Compound & Symmetry & Case & Theory & Remark & Result \\
\hline
Ta$_{2}$Ir$_{5}$RuSi$_{4}$ & I4/mmm & - & OFR2 & doubtful: the average over energy may be far from the value at the Fermi level itself, and can even change the other way & density of states N(E) averaged over approximately E$_{F}$ ± 0.4 eV 0.478 states/eV per atom \\
IrRuCo$_{2}$Ni$_{4}$Al$_{8}$ & Fmm2 & - & PET-OMat-S (machine-learned potential) & - & mean atomic volume 12 A^3/atom \\
fluorite-type PtSn$_{2}$ & Fm-3m & Sb replacing Sn (SbSn), site fraction 1/16 & OFR2 & - & density of states N(E) averaged over approximately E$_{F}$ ± 0.4 eV 0.389 states/eV per atom \\
FeCoPtNi & R3m & (11-20) facet, 7.8 Å thick layer & PBEsol & - & net magnetization 1.4 μB per atom \\
Al₃GaInN₅ & Cm & Zn atom occupying an Al lattice site (site 2 of 3), 1/9 substitution & HSE06 & doubtful: it includes the strain energy of another functional's geometry & substitution energy 5.1 eV \\
potassium chromium disulfide & P-3m1 & - & r2SCAN & - & E$_{form}$ -1.2 eV per atom \\
Co$_{2}$Pd$_{7}$Ni$_{5}$ & P3m1 & Au replacing Ni (AuNi) (site 5 of 5), x_Au = 20% & r2SCAN & - & density of states N(E) averaged over approximately E$_{F}$ ± 0.4 eV 0.981 states/eV per atom; spin polarization near the Fermi level -61.57 %; net spin magnetization integrated over the cell 9.551 μ_B; largest atomic spin magnetic moment 2.215 μ_B \\
LaRh6In5 & Cmmm & (010) surface, 20.4 Å film & PBEsol & - & work function 4.7 eV \\